Simulation summary

At the SevenNet-l3i5 (machine-learned potential) level, Ru6Ag6CuNi3 (space group Fmm2) (remark: without LO-TO splitting) shows a highest zone-center phonon of 236 cm⁻¹.

According to AM05, intermetallic Fe4Pt (space group I4/m) (spins parallel) has a largest spin moment on one atom of 2.604 μB.

According to PBEsol, VCrMo2C2N2 (space group P-3m1) has a theoretical band gap of 0.00 eV.

At the PBEsol+SOC level, InSnO3 (indium tin oxide) (space group P-31m) (-2.4% biaxial strain in the (0001) plane) shows a theoretical band gap of 1.04 eV.

According to HSE06+D3, SbICl6 (space group P-421m) (remark: doubtful) has a hole mass (harmonic mean over directions) of 5.838 m_e.

According to PET-OMat-S (machine-learned potential), Ga4B3N7 (space group R3m) has a formation energy of -0.45 eV per atom.

At the HSE06 level, MgCd3S3Se (space group Fmmm) shows an energy relative to the Pmmm order of -5.597 meV/atom.

According to BLYP, Sr4Au3Sb (strontium gold antimonide) (space group I4/mmm) has a density of states within about 0.2 eV of the Fermi level of 0.587 states/eV per atom.

At the r²SCAN level, HfTaSi2C4 (space group P3m1) shows a lattice constant a of 3.272 Å, a lattice constant c of 10.93 Å, a density of 7.598 g/cm³ and a mean distance to the nearest neighbour of 1.968 Å.

At the MACE-MPA-0 (machine-learned potential) level, Pb4CdSe2Te3 (space group R3m) shows a lowest optical phonon at the zone centre (negative if imaginary) of 26.44 cm⁻¹.

According to MACE-MPA-0 (machine-learned potential), Hf2FeSi (space group I-4m2) has a lowest optical phonon at the zone centre (negative if imaginary) of 72.39 cm⁻¹.

At the PBEsol level, intermetallic TaMo6Cr (space group Cm) shows a density of states within about 0.4 eV of the Fermi level of 0.598 states/eV per atom, a highest zone-centre vibration of the computed cell of 269.4 cm⁻¹ and an energy relative to the Cmmm order of -4.963 meV/atom.